We ran transition-state theory on optB88-vdW//r2SCAN+rVV10 (no better than guessing on published processes) on the initial uptake of tetrakis(tert-butoxo)hafnium after the inhibitor bis(dimethylamino)dimethylsilane (100 Pa; a full layer wherever it stays) on pristine Ru(0001) compared to a-HfO2 with a surface OH density of 6.7 per nm² (precursor partial pressure 10 Pa) (remark: r2SCAN+rVV10 missed its lab check on sticking probabilities; first steps on ideal surfaces, not a film's selectivity; one patch of a glass that a learned potential made; the limits are for a further step that takes 1 s or no time; this approach missed its lab check on selectivity; uptake on HfO2 is rough; uptake on Ru(0001) may be too high) and found that its lower bound on log10(r_uptake on Ru(0001) / r_uptake on HfO2) at 150 °C is -19.1 and its upper limit of log10(R_Ru(0001)/R_HfO2) for uptake at 150 °C is -9.0.